{"compound": "barium hydroxide iodide", "space_group": "No. 62", "method": "r2SCAN+rVV10", "electrons per atom (filled shells, I 5p)": 5.7, "band centre from the valence band top (filled shells, I 5p) [eV]": -0.89}
{"compound": "Hf2CoRh", "space_group": "P4/mmm", "method": "r²SCAN", "electrons per atom (filled shells, Hf 5d)": 3.0, "band centre from the Fermi level (filled shells, Hf 5d) [eV]": -2.90, "electrons per atom (filled shells, Co 3d)": 7.7, "band centre from the Fermi level (filled shells, Co 3d) [eV]": -2.64, "electrons per atom (filled shells, Rh 4d)": 8.3, "band centre from the Fermi level (filled shells, Rh 4d) [eV]": -3.42}